First-principles data

[HSE06@PBE] Y3TaO7 (space group Cmcm, #63): calculated band-gap energy = 5.4 eV